DFT results

| crystal | symmetry | system | theory | remark | result |
|---|---|---|---|---|---|
| chalcopyrite ZnSnP2 | I-42d | Re substituting for Zn, 1 in 8 | PBEsol | doubtful | net magnetic moment of the simulation cell (spin only) 0.254 μ_B; highest spin magnetic moment among all atomic sites 0.057 μ_B |
| NbVO₅ | Pnma | In_V, 1 out of 4 | HSE06 | doubtful | net magnetic moment of the simulation cell (spin only) 2 μ_B |
| Ge₂N₂O | Cm | Zn_Ge, 1 out of 12 | PBEsol | doubtful: it relaxed to a cell whose proportions differ from the given one's by over 8% | net magnetic moment of the simulation cell (spin only) 2 μ_B; highest spin magnetic moment among all atomic sites 0.387 μ_B |
| Ra₂AuInO₄ | P4/mmm | Pb_Au, 1 out of 4 | r2SCAN | - | net magnetic moment of the simulation cell (spin only) 1.001 μ_B; highest spin magnetic moment among all atomic sites 0.227 μ_B |
| B-V2O5 | C2/c | Ru substituting for V, 1 in 8 | BLYP | - | net magnetic moment of the simulation cell (spin only) 3 μ_B; highest spin magnetic moment among all atomic sites 1.487 μ_B |
| Na₂TlSbI₆ | R3 | Pb_Na (site 1 of 2), 1 out of 8 | PBEsol | doubtful: the moment doesn't fit the electron count, so bands are partly filled on this k-mesh | net magnetic moment of the simulation cell (spin only) 0.631 μ_B; highest spin magnetic moment among all atomic sites 0.071 μ_B |
| TaIr3Al2 | P4/mmm | Ni substituting for Al, 1 in 8 | r2SCAN | doubtful | net magnetic moment of the simulation cell (spin only) 1.841 μ_B |
| Hg₂Zn₆S₅Se₃ | R3m | As_Se (site 1 of 3), 1 out of 9 | PBEsol | doubtful | net magnetic moment of the simulation cell (spin only) 0.247 μ_B; highest spin magnetic moment among all atomic sites 0.051 μ_B |
| GaAl₄P₂As₃ | R3m | neutral v_As (site 3 of 3), 70 atoms per supercell | r2SCAN+D4 | doubtful | net magnetic moment of the simulation cell (spin only) 0.500 μ_B; highest spin magnetic moment among all atomic sites 0.049 μ_B |
| ZnIn₂S₄ | - | Pb_In (4-fold site) in a sheet, 1 out of 8 | PBEsol | doubtful: the moment doesn't fit the electron count, so bands are partly filled on this k-mesh | net magnetic moment of the simulation cell (spin only) 0.555 μ_B; highest spin magnetic moment among all atomic sites 0.061 μ_B |
| ordered WS₀.₅Te₁.₅ | P3̄m1 | Ta_W (next to 6 Te), 1 out of 12 | SCAN | doubtful: the moment doesn't fit the electron count, so bands are partly filled on this k-mesh | net magnetic moment of the simulation cell (spin only) 0.562 μ_B; highest spin magnetic moment among all atomic sites 0.077 μ_B |
| Sr₃V₂O₈ | R3̄m | Ir_Sr (10-fold site), 1 out of 6 | r2SCAN | - | net magnetic moment of the simulation cell (spin only) 3 μ_B |
| Ba₂LaNbO₆ | C2/m | Pb_Nb, 1 out of 4 | HLE16 | - | net magnetic moment of the simulation cell (spin only) 1.011 μ_B; highest spin magnetic moment among all atomic sites 0.094 μ_B |
| CsLaPbF₆ | P3 | neutral v_F (8-fold site), 27 atoms per supercell | LDA | - | net magnetic moment of the simulation cell (spin only) 1 μ_B; highest spin magnetic moment among all atomic sites 0.493 μ_B |
| VMn₃Te₈ | - | neutral vanadium on the Mn site in a sheet, 36 atoms per supercell | GAM | doubtful: the moment doesn't fit the electron count, so bands are partly filled on this k-mesh | net magnetic moment of the simulation cell (spin only) 30.17 μ_B; highest spin magnetic moment among all atomic sites 3.645 μ_B |
| Yb₂FeS₄ | I4₁/amd | Al_Fe, 1 out of 4 | HSE06 | 4f moments left out | net magnetic moment of the simulation cell (spin only) 11.74 μ_B; highest spin magnetic moment among all atomic sites 3.469 μ_B |